Crystal & Case & Functional & Remark & Result \\
\hline
bare Ru(0001) & reaction Ru(acac)3 → Ru(acac)2* + acac* (Ru(acac)3 = tris(acetylacetonato)ruthenium) at a full inhibitor layer of aniline (bound by aniline → C6H6N* + ½ H2; 1.9 per nm²), 1.57 nm² cell & r2SCAN+rVV10 & not checked against measurements; an unconfirmed saddle & apparent barrier (transition state vs. separated reactants) 0.23 eV; activation energy from the adsorbed state 1.29 eV; TS energy on the inhibited surface relative to that on the uninhibited surface, each at its best site 4.23 eV \\
bare W(110) & reaction C2H5S* → C2H5* + S* at a full inhibitor layer of diethyl disulfide (bound by Et2S2 → 2 C2H5S*; 2.7 per nm²), 1.48 nm² cell & rev-vdW-DF2//r2SCAN+rVV10 & r2SCAN+rVV10 missed its lab check on layers' densities and losses; the products may lie far above their lowest places & ΔE_rxn to the adsorbed products -0.71 eV \\
amorphous HfO₂ surface bearing 6.7 OH groups per nm² & reaction O-H* + Hf(NMe2)4 → O-Hf(NMe2)3* + HNMe2 (Hf(NMe2)4 = tetrakis(dimethylamido)hafnium) at a full inhibitor layer of imidazole (bound by imidazole + OH* → C3H3N2* + H2O; 3.3 per nm²), less one molecule per cell,, 1.19 nm² slab cell, gas phase at 10 Pa & transition-state theory on rev-vdW-DF2//r2SCAN+rVV10 & not checked against measurements; from a constrained structure, not a true saddle; one patch of a glass that a learned potential made; with estimated vibrations & log10 of the forward rate constant from the adsorbed state (s⁻¹) at 250 °C 8.4 \\
α-cristobalite SiO₂(101) with 4.9 Q³ silanols per nm² & reaction O-H* + MoCl5 → O-MoCl4* + HCl at a full inhibitor layer of (dimethylamino)trimethylsilane (bound by SiMe3(NMe2) + H* → SiC3H9* + C2H7N; 2.5 per nm²), 1.63 nm² slab cell, gas phase at 10 Pa & transition-state theory on optB88-vdW//r2SCAN+rVV10 & not checked against measurements; with estimated vibrations & Arrhenius E_a of the reaction from the adsorbed state at 400 °C 1.79 eV; log10 of the forward rate constant from the adsorbed state (s⁻¹) at 400 °C -2.6; log10 of the reverse rate constant in s⁻¹ at 400 °C 8.8; log10 of the probability of reaction per gas-surface collision at 400 °C -15.6 \\
bare TiN(100) & Mo(CO)6 adsorbed on a full inhibitor layer of pivalic acid (bound by tBuCOOH → C5H9O2* + ½ H2; 3.9 per nm²), 1.78 nm² cell & transition-state theory on r2SCAN+rVV10 & not checked against measurements; its electronic state is in doubt; the reference layer relaxed to a lower form; with estimated vibrations & base-10 logarithm of the rate constant for desorption of the intact molecule in s⁻¹ at 150 °C 12.7 \\
Mo (110), bare & reaction [C4H9S]* + InMe3 → Me* + [C4H9S]InMe2* (InMe3 = trimethylindium) at a full inhibitor layer of butanethiol (bound by BuSH → C4H9S* + ½ H2; 5.9 per nm²), less one molecule per cell,, 1.54 nm² slab cell, gas phase at 10 Pa & transition-state theory on r2SCAN+rVV10 & not checked against measurements; from a constrained structure, not a true saddle; other bonds change too; the product can fall back, so it assumes a further step that takes 1 s; the separated products may be too high; the top may be a constrained point on the way into the layer; with estimated vibrations & log10 of the net rate per site in s⁻¹ at 150 °C, ignoring competing reactions -7.1; log10 of the net rate per site in s⁻¹ at 250 °C, ignoring competing reactions -7.3 \\
Cu (111), bare & reaction C5H9O2* → C4H9* + CO2 at a full inhibitor layer of pivalic acid (bound by tBuCOOH → C5H9O2* + ½ H2; 3.4 per nm²), lateral cell area: 1.48 nm² & rev-vdW-DF2//r2SCAN+rVV10 & r2SCAN+rVV10 missed its lab check on layers' densities and losses & kinetic barrier 2.78 eV; ΔE_r (gaseous product desorbed) 1.17 eV \\
β-phase Si₃N₄(0001) covered by 6.0 OH and 6.0 NH per nm² & reaction N-H* + Ru(C6H6)(chd) → N-Ru(chd)(C6H6·H)* (Ru(C6H6)(chd) = (benzene)(1,3-cyclohexadiene)ruthenium), lateral cell area: 1.50 nm² & optB88-vdW//r2SCAN+rVV10 & r2SCAN+rVV10 missed its lab check on barriers; a lower path may exist; a structure isn't fully relaxed; other bonds change too; the saddle may be that of another motion; the slab has a lower form & activation energy from the adsorbed state 3.09 eV; apparent barrier (transition state vs. separated reactants) 2.23 eV \\
amorphous Al₂O₃ surface bearing 7.2 OH groups per nm² & bis(2,4-dimethylpentadienyl)ruthenium adsorbed, lateral cell area: 2.22 nm² & optB88-vdW//r2SCAN+rVV10 & not checked against measurements; one patch of a glass that a learned potential made; the slab has a lower form & ΔE_ads for the molecularly adsorbed state (negative = stable) -1.32 eV \\